Crystal & Space group & System & Theory & EA [eV] \\
\hline
titanium tungsten oxide (TiWO5) & Pmn2_1 & (100) facet, 3.8 Å film & PBE & 4.25 \\
gallium aluminum phosphide (Ga2AlP3) & I-4m2 & (100) facet, 7.7 Å film & HSE06@PBE & 3.96 \\